Computed values

compound; system; method; remark; segregation energy relative to a substitutional site in bulk MoSi2 (negative = favorable segregation) [eV]
silver substituted for molybdenum at the (112)[1-10] symmetrical tilt grain boundary in C11b-structured MoSi2; one solute per 0.82 nm² of GB, occupying the most loosely packed Mo site; r2SCAN; not checked against measurements; -0.90